Simulation summary

At the r2SCAN with independent particles and B3LYP's gap, at 266 nm level, orthorhombic Li2ZnAl2(CN2)5 in C222, No. 21 (gap: own, wavelength: 266, thickness: 500) shows a refractive index at 266 nm (for photon energies below the direct gap) of 1.90 and an optical birefringence at λ = 266 nm (provided ħω is below the direct bandgap) of 0.795.